When the (001) surface plane of Ir2Lu5 (space group C2/c) (10.4 Å slab) is calculated with DFT (r2SCAN), the mean nearest-neighbor separation is 2.702 angstrom, the extent of the slab's atomic coordinates along the surface normal is 9.053 angstrom and the minimum interatomic distance is 2.587 angstrom.

We ran DFT (r2SCAN) on the (110) surface plane of ThSb (space group Pm-3m) (10.8 Å slab) and found that its mean nearest-neighbor separation is 3.271 angstrom, its extent of the slab's atomic coordinates along the surface normal is 8.413 angstrom and its minimum interatomic distance is 3.193 angstrom.